{"compound": "Tc3Se4I", "space_group": "No. 14", "system": "self-trapped electron", "method": "r2SCAN+rVV10", "remark": "no self-trapped carrier was found", "self-trapping energy [eV]": 0.00}
{"compound": "K4SnO4", "space_group": "No. 2", "system": "point defect Cl_O, 2i site at (0.13, 0.66, 0.58)", "method": "r2SCAN with HSE06 band edges", "number of unpaired electrons per defect of charge +1": 0.00, "number of unpaired electrons per defect of charge 0": 1, "number of unpaired electrons per defect of charge -1": 0.00}
{"compound": "half-Heusler MnIrSb(1 0 0) surface", "system": "top layer half a plane of Ir, then MnSb", "method": "DFT-r2SCAN", "average surface formation energy [J m⁻²]": 1.60, "average isotropic surface stress (positive = tensile) [N/m]": 1.1}
{"compound": "VCl2", "space_group": "No. 164", "method": "DFT-HSE06", "calculated Eg (1L) [eV]": 4.37}